InGaZnO$_4$ in the amorphous phase, In atom (neighbours O at 2.01, 2.13, 2.25, 2.49 and 2.58 Å; nearest metal Ga at 3.13 Å; 2.06 Å from the defect) with the most spin in its sphere at an O vacancy (charge +1; the missing O was bonded to 3 In and 1 Zn; nearest metals In at 2.1 Å, In at 2.3 Å, In at 2.4 Å, Zn at 2.4 Å and Zn at 3.0 Å); HSE06 on r²SCAN geometries (remark: not checked against measurements; a learned potential made the glass; it may ionize in a larger cell; this method's Ga and In couplings were 30 to 70% too small in two measured radicals; the isotropic part lacks core polarization; this form is never the stable one in HSE06); A$_{iso}$(¹¹⁵In): 3430 MHz; ¹¹⁵In hyperfine coupling tensor principal component (smallest in magnitude): 3365 MHz; ¹¹⁵In hyperfine coupling tensor principal component (intermediate in magnitude): 3371 MHz; A$_{max}$(¹¹⁵In) (hyperfine principal value of largest magnitude): 3553 MHz